DFT results

At the r²SCAN level, Pd2Bi (Cmc21) (on the lattice of Pd2Sb) shows an elastic Debye temperature of 214.9 K.
According to r²SCAN, BeCd₃Mg₂S₆ (P3m1) has an elastic Debye temperature of 250.2 K.